DFT results

Calculations on the (001) surface of Rb-Au-Sn compound Rb₃AuSn₄ in Pmmn, #59 (slab thickness = 13.1 Å) with LDA (remark: doubtful: the gap is so narrow that the bands may be crossed or inverted) yield a computed VBM–CBM gap of 0.09 eV.
With WC, we obtain for the (010) surface of Y-Rh-Bi compound YRh₂Bi₂ in Pmmn, #59 (slab thickness = 9.5 Å) a computed VBM–CBM gap of 0.00 eV.